First-principles data

At the LDA level, AgBaPO4 (space group P-42c) shows an effective mass of electrons of 0.52 mₑ.

According to WC, H3GaNF3 (space group Aem2) (+2.25% biaxial strain in the (010) plane) has an effective mass of electrons of 0.55 mₑ.

According to PBEsol, InWO4 (space group P-3m1) has an effective mass of electrons of 2.08 mₑ.

At the WC level, SnLiNaTeO6 (space group R3) shows an effective mass of electrons of 0.44 mₑ.

According to r2SCAN, NbLuSr2O6 (space group C2/m) (remark: doubtful) has an effective mass of electrons of 0.83 mₑ.

According to TASK, CaP2O4 (space group I4/mmm) has an effective mass of electrons of 0.34 mₑ.

At the r2SCAN level, GaAl2P3 (space group Cc) (remark: doubtful) shows an effective mass of electrons of 0.33 mₑ.

At the PBEsol level, CrCs4S4 (space group I-42m) (remark: doubtful) shows an effective mass of electrons of 2.25 mₑ.

According to r2SCAN, ordered Hg0.5Zn0.5Se (space group Cm) (Cm-ordered, unlike-pair fraction 54%) has an effective mass of electrons of 0.04 mₑ.

According to r2SCAN, PtSrBr6 (space group R-3) has an effective mass of electrons of 1.89 mₑ.

According to r2SCAN, zirconium germanate (space group Cmmm) has an effective mass of electrons of 0.40 mₑ.

According to r2SCAN, Hg2Mg3S4Se (space group I-4m2) has an effective mass of electrons of 0.20 mₑ.

At the vdW-DF2 level, CoBaNaH6 (space group F-43m) (shear strain of +3.38% between the [110] and [001] directions) (remark: doubtful) shows an effective mass of electrons of 0.98 mₑ.

At the GLLB-SC level, AsSe2 (space group C2) shows an effective mass of electrons of 1.01 mₑ.

According to HSE06, Cs4F3Br (space group Pmmm) has an effective mass of electrons of 0.43 mₑ.

According to PBEsol, SrRaO4 (space group C2/m) (under 12 GPa) has an effective mass of electrons of 0.54 mₑ.